Calculated properties

compound	space group	case	method	remark	near-Fermi-level density of states (DOS, window half-width ≈ 0.4 eV) [states/eV per atom]
BiSb2GaTe6	P1	Se substituting for Te (site 2 of 6), 1 in 18	BEEF-vdW	doubtful: the cells may differ in a second way, such as a distortion that only some of them made, so their differences needn't come from the stated change	0.129